According to transition-state theory on r2SCAN+rVV10, the reaction N-H* + MoOF4 → N-MoOF3* + HF at a full inhibitor layer of acetylacetone (enol) (bound by Hacac + NH2* → C5H7O2* + NH3; 3.4 per nm²) on amorphous Si3N4 with 4.3×10¹⁴ cm⁻² NH2 and 4.3×10¹⁴ cm⁻² NH (surface cell area 1.16 nm², p = 10 Pa) (remark: not checked against measurements; from a constrained structure, not a true saddle; its edge-sharing tetrahedra may be unusually reactive; one patch of a glass that a learned potential made; the slab has a lower form; with estimated vibrations) has an Arrhenius activation energy at 400 °C, relative to the adsorbed state of 1.81 eV, a log10(A / s⁻¹) for the reaction from the adsorbed state at 400 °C of 13.2, a log10 of the rate constant from the adsorbed state in s⁻¹ at 400 °C of -0.3, a log10(k_−1/s⁻¹) for the reverse step at 400 °C of 11.6 and a decadic logarithm of the reaction probability per incident molecule at 400 °C of -7.2. According to ωB97X-D3(BJ), gaseous AlCl3(NCMe) (name: (acetonitrile)trichloroaluminium) has a Hirshfeld charge of the aluminum atom of 0.41 e, a partial charge per Cl atom (Hirshfeld) of -0.25 e and a Hirshfeld charge on the acetonitrile ligand of 0.33 e. At the B2GP-PLYP-D3(BJ)//ωB97X-D3(BJ) level, the electron-induced ion-pair dissociation of gaseous W(CO)5(NH3) into NH3⁺ and W(CO)5⁻ (remark: not checked against measurements) shows a thermochemical threshold E_th(0 K) of 9.40 eV. At the r2SCAN + transition-state theory level, an O vacancy holding two H in amorphous In-Ga-Zn oxide (In:Ga:Zn = 3:1:1) (mean over sites) (remark: a learned potential made the glass; not checked against measurements) shows a base-10 logarithm of the transition-state-theory rate (per second) of the lowest-barrier H hop between metal neighbors, q = 0, 100 °C of 5.9, a base-10 logarithm of the transition-state-theory rate (per second) of the lowest-barrier H hop between metal neighbors, q = 0, 250 °C of 7.9 and a base-10 logarithm of the transition-state-theory rate (per second) of the lowest-barrier H hop between metal neighbors, q = 0, 400 °C of 9.1. At the rev-vdW-DF2//r2SCAN+rVV10 level, Ta(NMe2)5 adsorbed on bare monoclinic HfO2(-111) (non-dissociative adsorption, θ = 0.76 nm⁻²) (remark: not checked against measurements; partly dissociated, with a bond stretched by over 18%) shows a ΔE_ads (negative means binding) of -1.94 eV. According to r²SCAN, an O atom (neighbours In at 2.10 Å (which has 4 O), Zn at 2.14 Å (5 O), In at 2.16 Å (5 O), Zn at 2.24 Å (5 O)) in amorphous phase of In-Ga-Zn-O with 5:1:6 cation stoichiometry (quenched, defect-free, sample ID 2) (remark: not checked against measurements; a learned potential made the glass) has an O 1s BE shift (initial state only) vs. mean O BE of the defect-free film of 0.28 eV. At the r²SCAN level, GaHf in Pbcm (structure relaxed with r2SCAN, axes chosen so that a > b > c) shows an a-axis ρ₀λ figure of merit in the constant-mean-free-path approximation of 84.3 ×10⁻¹⁶ Ω m², a (ρ₀λ)_b, constant mean free path of 30.3 ×10⁻¹⁶ Ω m², a ρ₀λ product along c (constant mean free path approximation) of 17.8 ×10⁻¹⁶ Ω m² and a ρ·λ (constant-MFP model, with ρ taken as 3/Tr σ) of 29.7 ×10⁻¹⁶ Ω m². At the LAK level, BaTl2 in P63/mmc (geometry optimized at the r²SCAN level) shows a ⟨v_F⟩ of 7.03 ×10⁵ m/s.